Calculated properties

Ce-Al compound CeAl$_{3}$ (Pm$\bar{3}$m, No. 221), (111) surface plane, thickness t = 19.9 Å / DFT (r2SCAN) (remark: doubtful) / D(E) averaged from about 0.2 eV below to about 0.2 eV above E$_{F}$ 1.366 states/eV per atom
ordered Ga$_{0.5}$Al$_{0.5}$P (P3m1, No. 156), neutral vacant aluminum site, supercell size: 36 atoms / WC / net magnetic moment of the simulation cell (spin only) 1.058 μ_B / largest on-site spin moment 0.151 μ_B
tantalum nickel selenide Ta$_{2}$NiSe$_{5}$ (Cmcm, No. 63) / PBE+D3(BJ) / atomic volume 21.2 Å³ per atom
w-InN(11$\bar{2}$0) surface, thickness t = 3.5 Å / PBE+D4 / EA 4.36 eV; vs experiment: InN (P63mc): electron affinity = 5.7 eV
titanium silicide TiSi (Cmmm, No. 65), (100) surface plane, thickness t = 7.2 Å / DFT (PBE) (remark: doubtful: it includes the strain energy of another functional's geometry) / γ$_{surf}$ 1.52 J/m²
Sb2SeTe2 (P1), As substituting for Te (site 2 of 4), 1 in 12 / PBE+D3(BJ) / unit-cell parameter a 4.148 Å / b lattice parameter 7.202 Å / lattice constant c 10.06 Å / average bond length at the dopant site (6 nearest neighbors) 2.932 Å / volumetric strain based on volume per atom -2.220 %
ZrSeTe (P-3m1), N substituting for Se, 1 in 8 / PBE+D3(BJ) / substitution energy 0.39 eV
CdZnTe2 (P3m1) / bond-order (force field) / atomic volume 30.7 Å³ per atom
ordered Sc$_{0.25}$In$_{0.25}$Al$_{0.5}$N (P2/m, No. 10), neutral scandium-on-aluminum antisite defect (site 1 of 2), supercell size: 32 atoms / DFT (PBEsol) / average outward breathing displacement of the defect's nearest neighbours 0.079 Å / largest atomic shift in the host crystal 0.085 Å
rocksalt NTi(110) surface, thickness t = 7.5 Å / DFT (PBE) / γ$_{surf}$ 2.69 J/m²
lithium iron arsenide LiFeAs (P4/nmm, No. 129), (100) surface plane, thickness t = 7.6 Å / DFT (PBEsol) / net magnetic moment μ 0.54 μ_B/atom
Cl$_{2}$ILi$_{3}$(110) surface (I4/mmm, No. 139), thickness t = 13.7 Å / HSEsol / calculated direct band gap 5.873 eV
ordered ZrS$_{1.5}$Se$_{0.5}$ (P$\bar{3}$m1, No. 164), neutral vacant zirconium site (site 2 of 3), supercell size: 36 atoms / PBE+D3(BJ) / average outward breathing displacement of the defect's nearest neighbours -0.249 Å / largest atomic shift in the host crystal 1.044 Å
ordered Sn$_{0.25}$Si$_{0.25}$Ge$_{0.5}$(110) surface (I$\bar{4}$2d, No. 122), H-terminated 10.3 Å slab / HSE06@PBE / calculated direct band gap 1.557 eV
Mn-Sn compound Mn$_{3}$Sn (P6$_{3}$/mmc, No. 194), (0001) surface plane, thickness t = 8.5 Å / DFT (PBE) / D(E) averaged from about 0.2 eV below to about 0.2 eV above E$_{F}$ 1.071 states/eV per atom / spin polarization near the Fermi level -5.69 % / largest on-site spin moment 2.668 μ_B
gray tin (Sn), (110) surface plane, H-terminated 4.6 Å slab / DFT-LDA / VBM depth below vacuum 4.92 eV